Computed values

r2SCAN ΔSCF run on amorphous In-Ga-Zn oxide (In:Ga:Zn = 2:2:1), hydroxyl's O at interstitial H (charge -1; with two electrons trapped on metals) (remark: a learned potential made the glass; without the cell's charged background, about 0.2 eV higher per unit of positive charge; some sites may ionize in a larger cell; some sites aren't minima in HSE06; some sites include a lasting rearrangement of the glass; most sites are probably less stable than at charge +1) finished: core-level O 1s binding-energy shift (relative to its element's mean in the defect-free film, mean over 32 sites) = 0.99 eV, core-level O 1s binding-energy shift (relative to its element's mean in the defect-free film, lowest of 32 sites) = 0.08 eV, core-level O 1s binding-energy shift (relative to its element's mean in the defect-free film, highest of 32 sites) = 2.15 eV, core-level O 1s binding-energy shift (relative to its element's mean in the defect-free film, mean over the 4 sites where it's bonded to 2 In) = 0.46 eV, core-level O 1s binding-energy shift (relative to its element's mean in the defect-free film, mean over the 4 sites where it's bonded to 2 In and 1 Ga) = 1.30 eV, core-level O 1s binding-energy shift (relative to its element's mean in the defect-free film, mean over the 5 sites where it's bonded to 2 In and 1 Zn) = 1.01 eV
r2SCAN ΔSCF on HSE06 geometries run on SiO2/Si(001) structure after nitridation, O atom (bonded to 2 Si at 1.61 to 1.62 Å with an angle of 158°; 3.3 Å from the defect's centre; 0.7 Å into the amorphous SiO2 from the interface) at an N dangling bond (backed by two Si) with O in place of the N (charge 0; 1.9 Å into the amorphous SiO2 from the interface) in a stack (remark: atoms' shifts narrowly missed their lab check; one small model of the interface) finished: core-level O 1s binding-energy shift (relative to the mean line inside the amorphous SiO2 without the defect) = -0.81 eV
LAK ΔSCF on r2SCAN geometries run on indium zinc oxide (amorphous, 1 In per 3 Zn), O atom (neighbours Zn at 1.95 Å (which has 3 O), Zn at 1.98 Å (4 O), In at 2.09 Å (5 O), In at 2.13 Å (6 O); 2.78 Å from the defect) at an O vacancy (charge 0; the missing O was bonded to 2 In and 2 Zn; nearest metals Zn at 1.6 Å, In at 2.0 Å, Zn at 2.2 Å, In at 2.6 Å and Zn at 2.7 Å) (remark: not checked against measurements; a learned potential made the glass; it may ionize in a larger cell) finished: core-level O 1s binding-energy shift (relative to its element's mean in the defect-free film) = -0.43 eV
HSE06 ΔSCF on r2SCAN geometries run on amorphous phase of In-Ga-Zn-O with 1:1:2 cation stoichiometry, O atom (neighbours Ga at 1.88 Å (which has 4 O), Zn at 1.94 Å (4 O), Zn at 2.03 Å (5 O), In at 2.26 Å (5 O)), pristine structure from quench run 6 (remark: not checked against measurements; a learned potential made the glass) finished: core-level O 1s binding-energy shift (relative to its element's mean in the defect-free film) = 0.20 eV
RPBE ΔSCF on r2SCAN+rVV10 geometries run on distorted, bare (100) slab of cubic TaN, O atom (bonded to O, and to Ta of the surface; one of 2 alike) of intact adsorbed O2, surface coverage 0.65 nm⁻² (remark: not checked against measurements; the thin slab distorts; the surface is metastable, as it has a lower form; the slab is probably too thin, so it may be 0.4 eV off; at best metastable, as a reacted form is lower) finished: core-level O 1s binding-energy shift (relative to O bonded to 2 H in gaseous H2O, after adding the adsorbate-free surface's work function) = -5.85 eV
r2SCAN ΔSCF run on amorphous Al2O3 sandwiched between TiN(001) electrodes with 5.2 additional O atoms/nm², O atom (bonded to 1 Ti at 1.79 Å and 2 Al at 1.93 to 1.97 Å; 3.0 Å from the defect's centre; 1.9 Å into the amorphous Al2O3 from the electrode's outer plane) at O on N's site (in the electrode's outer plane) in a stack (remark: atoms' shifts narrowly missed their lab check; one small model of the interface; the stack has a lower, rebuilt form; the shift's zero is unsure by a few tenths of an eV) finished: core-level O 1s binding-energy shift (relative to the mean line 3 to 5.5 Å from the metal in the amorphous Al2O3 without the defect) = -0.69 eV
HSE06 ΔSCF run on o-Hf0.5Zr0.5O2(100)/a-SiO2 heterostructure, O atom (bonded to 2 Hf at 2.06 to 2.11 Å and 1 Zr at 2.14 Å; 2.7 Å from the defect's centre; 5.7 Å into the orthorhombic Hf0.5Zr0.5O2 from the interface) at an O vacancy (charge +1; spin moment 1 μB; 3.0 Å into the orthorhombic Hf0.5Zr0.5O2 from the interface) in a stack (remark: atoms' shifts narrowly missed their lab check; one small model of the interface; the alloy is an ordered stand-in; the mean of any spin-split line) finished: core-level O 1s binding-energy shift (relative to the mean line inside the orthorhombic Hf0.5Zr0.5O2 without the defect) = 0.08 eV
r2SCAN ΔSCF run on alpha-Al2O3 (R-3c, no. 167), Ge_Al-O_i complex, charge -1, atom: O with 3 Al at 1.87 to 2.13 Å, 1 Ge at 1.88 Å and 4 O at 2.15 to 2.42 Å, part of the defect (remark: such values missed their lab check) finished: core-level O 1s binding-energy shift (relative to the perfect crystal) = -1.50 eV, initial-state part of the O 1s shift (relative to the perfect crystal) = -1.06 eV, final-state (screening) part of the O 1s shift (relative to the perfect crystal) = -0.44 eV
r2SCAN ΔSCF on r2SCAN+rVV10 geometries run on aminated monoclinic HfO2(001) (bridging NH2: 3.8 nm⁻², bridging OH: 3.8 nm⁻²), O atom (in C2H3O2; bonded to C, and to 2 Hf of the surface) of reacted acetic acid (split into C2H3O2 (on Hf) and H (on N)), surface coverage 0.95 nm⁻² (remark: not checked against measurements; the surface is metastable, as it has a lower form; other products may be lower) finished: core-level O 1s binding-energy shift (relative to O bonded to C in gaseous AcOH) = -1.75 eV, initial-state part of the O 1s shift (relative to O bonded to C in gaseous AcOH) = 0.30 eV, final-state (screening) part of the O 1s shift (relative to O bonded to C in gaseous AcOH) = -2.05 eV
PBEsol ΔSCF on r2SCAN+rVV10 geometries run on Si(100)-(2×1):H,OH with one of each on every dimer and all OH along the same edge of the row, O atom (in a molecule with no bond to the surface; bonded to H and C; accepting an H bond from O, donating an H bond to O) of intact adsorbed iPrOH, surface coverage 0.85 nm⁻² (remark: not checked against measurements) finished: core-level O 1s binding-energy shift (relative to O bonded to H and C in gaseous iPrOH) = -1.53 eV
PBEsol ΔSCF on r2SCAN geometries run on alpha-quartz O2Si, C_Si-H_i complex, charge -1, atom: O with 1 C at 1.41 Å and 1 Si at 1.63 Å, 1.4 Å from the defect (remark: such values missed their lab check) finished: core-level O 1s binding-energy shift (relative to the perfect crystal) = -0.75 eV
PBEsol ΔSCF on HSE06 geometries run on a-La2O3/a-SiO2 stack, O atom (bonded to 2 Si at 1.62 to 1.64 Å with an angle of 124°; 6.2 Å into the amorphous SiO2 from the interface) in a stack (remark: atoms' shifts narrowly missed their lab check; one small model of the interface; includes this model's interface dipole) finished: core-level O 1s binding-energy shift (relative to the mean line inside the amorphous La2O3) = 3.84 eV, initial-state part of the O 1s shift (relative to the mean line inside the amorphous La2O3) = 1.72 eV, final-state (screening) part of the O 1s shift (relative to the mean line inside the amorphous La2O3) = 2.12 eV
LAK ΔSCF on r2SCAN geometries run on a-InGaZnO4, O atom (neighbours Zn at 1.98 Å (which has 5 O), Zn at 2.09 Å (4 O), In at 2.14 Å (4 O), In at 2.36 Å (3 O); 3.03 Å from the defect) at an O vacancy holding one H (charge -1; as H on metal; the missing O was bonded to 2 In, 1 Ga and 1 Zn; nearest metals Zn at 1.6 Å, Ga at 2.2 Å, In at 2.4 Å, Ga at 3.1 Å and In at 3.3 Å) (remark: not checked against measurements; a learned potential made the glass; metals trap two of the electrons, and in HSE06 such forms are almost never as stable as charge +1; without the cell's charged background, about 0.2 eV higher per unit of positive charge) finished: core-level O 1s binding-energy shift (relative to its element's mean in the defect-free film) = -0.27 eV
LAK ΔSCF on r2SCAN geometries run on amorphous In-Ga-Zn oxide (In:Ga:Zn = 3:2:1), O atom (of a hydroxyl; neighbours Ga at 1.90 Å (which has 4 O), In at 2.21 Å (6 O); H at 0.976 Å; 0.98 Å from the defect) at interstitial H (charge +1; as a hydroxyl; nearest metals Ga at 2.4 Å, Ga at 2.7 Å, In at 2.8 Å, Ga at 3.1 Å and Ga at 3.4 Å) (remark: a learned potential made the glass; without the cell's charged background, about 0.2 eV higher per unit of positive charge) finished: core-level O 1s binding-energy shift (relative to its element's mean in the defect-free film) = 1.84 eV
HSE06 ΔSCF run on m-HfO2(001) on a-SiO2, O atom (bonded to 1 Si at 1.66 Å and 2 Hf at 2.18 to 2.26 Å; 2.1 Å from the defect's centre; 0.1 Å into the amorphous SiO2 from the interface) at an O vacancy (charge +2; 0.5 Å into the monoclinic HfO2 from the interface) in a stack (remark: atoms' shifts narrowly missed their lab check; one small model of the interface; atoms move off their sites) finished: core-level O 1s binding-energy shift (relative to the same atom without the defect) = 1.00 eV
r2SCAN ΔSCF run on amorphous phase of In-Ga-Zn-O with 1:3:2 cation stoichiometry, O atom (neighbours Ga at 1.87 Å (which has 4 O), Ga at 1.92 Å (3 O), In at 2.09 Å (5 O); 2.3 Å from the defect) at an O vacancy (charge 0; the missing O was bonded to 1 In, 1 Ga and 1 Zn; nearest metals Ga at 1.4 Å, Zn at 1.6 Å, In at 2.4 Å, Ga at 3.1 Å and In at 3.4 Å) (remark: not checked against measurements; a learned potential made the glass) finished: core-level O 1s binding-energy shift (relative to its element's mean in the defect-free film) = -0.11 eV